Relaxed structures from a DFT study of Nb on W's site next to P on Se's site in WSe2 (P63/mmc); 2H polytype, at the measured lattice

They can include metastable forms, forms that only their symmetry keeps from distorting, and reference structures, such as a clean host or a free molecule. Many lattices were held, and may come from another functional. Learned potentials proposed many of the starting structures, and made any amorphous part.

A supercell with the defect (1 Nb, 1 P, 79 Se and 39 W atoms), relaxed in r2SCAN:
120
Lattice="6.564 -11.3692 0 3.282 0 12.96 -11.487 -8.5269 0" pbc="T T T"
Se -3.28 -18.946 1.581
Se -4.921 -16.108 1.58
Se -1.64 -16.108 1.578
Se -6.565 -13.261 1.58
Se -3.282 -13.264 1.575
Se 0.003 -13.263 1.574
Se 3.287 -13.263 1.578
Se -8.203 -10.419 1.58
Se -4.925 -10.419 1.578
Se -1.64 -10.42 1.574
Se 1.645 -10.42 1.576
Se 4.929 -10.419 1.582
Se -6.566 -7.578 1.581
Se -3.281 -7.577 1.577
Se 0.003 -7.576 1.577
Se 3.285 -7.577 1.579
Se -4.92 -4.736 1.576
Se -1.636 -4.733 1.579
Se 1.643 -4.732 1.581
Se 0.005 -1.893 1.58
W -6.561 -15.157 3.249
W -3.28 -15.158 3.246
W 0.001 -15.158 3.244
W -4.921 -12.315 3.247
W -1.64 -12.316 3.242
W 1.644 -12.316 3.244
W -3.281 -9.474 3.244
W 0.002 -9.473 3.243
W 3.285 -9.473 3.249
W -4.922 -6.631 3.247
W -1.639 -6.63 3.246
W 1.644 -6.629 3.249
W -3.28 -3.788 3.248
W -4.917 -18.001 3.254
W -1.641 -18.001 3.253
W -8.203 -12.312 3.253
W 4.929 -12.316 3.251
W -9.842 -9.473 3.25
W -6.565 -9.474 3.252
W 0.004 -3.785 3.254
Se -3.279 -18.957 4.927
Se -4.919 -16.105 4.917
Se -1.638 -16.104 4.916
Se -6.561 -13.263 4.916
Se -3.279 -13.262 4.913
Se 0.001 -13.263 4.911
Se 3.283 -13.263 4.915
Se -8.207 -10.418 4.926
Se -4.92 -10.421 4.915
Se -1.64 -10.422 4.91
Se 1.641 -10.422 4.912
Se 4.926 -10.421 4.918
Se -6.561 -7.579 4.918
Se -3.281 -7.58 4.913
Se 0.001 -7.58 4.913
Se 3.285 -7.578 4.916
Se -4.923 -4.736 4.913
Se -1.639 -4.736 4.916
Se 1.644 -4.736 4.919
Se 0.01 -1.888 4.926
Se -1.639 -18.016 8.042
Se -3.281 -15.166 8.038
Se 0.005 -15.159 8.037
Se 3.296 -15.148 8.036
Se -4.924 -12.318 8.037
Se -1.644 -12.322 8.038
Se 1.632 -12.317 8.038
Se 4.907 -12.306 8.035
Se -3.258 -9.471 8.036
Se 0.001 -9.483 8.034
Se 3.267 -9.479 8.031
Se 6.548 -9.475 8.033
Se -6.521 -9.448 8.023
Se 1.635 -6.659 8.029
Se 4.922 -6.65 8.033
Se -4.893 -6.611 8.031
Se -1.628 -6.63 8.034
Se 0.015 -3.777 8.04
Se 3.281 -3.835 8.02
P 1.608 -0.928 8.205
W -1.634 -16.114 9.701
W 1.658 -16.093 9.703
W -3.287 -13.267 9.703
W -0.004 -13.267 9.707
W 3.273 -13.257 9.705
W -4.9 -10.414 9.698
W -1.63 -10.426 9.706
W 1.635 -10.424 9.706
W 4.903 -10.414 9.702
W 8.178 -10.438 9.694
W -6.529 -7.559 9.692
W -3.266 -7.574 9.701
W 0 -7.592 9.703
W 3.277 -7.591 9.701
W 6.558 -7.586 9.702
W 1.641 -4.771 9.691
W 4.924 -4.759 9.696
W -1.626 -4.734 9.7
W -0.001 -1.861 9.694
Nb 3.28 -1.892 9.685
Se -1.631 -18.013 11.353
Se -3.281 -15.168 11.366
Se 0.005 -15.163 11.371
Se 3.298 -15.152 11.371
Se -4.929 -12.317 11.363
Se -1.646 -12.323 11.374
Se 1.634 -12.317 11.375
Se 4.907 -12.303 11.372
Se 8.178 -12.3 11.412
Se -3.266 -9.47 11.37
Se 0.001 -9.48 11.379
Se 3.273 -9.476 11.378
Se 6.545 -9.473 11.371
Se -6.522 -9.447 11.372
Se -4.902 -6.617 11.369
Se -1.629 -6.628 11.371
Se 1.638 -6.649 11.372
Se 4.921 -6.646 11.368
Se 0.017 -3.789 11.354
Se 3.279 -3.837 11.373
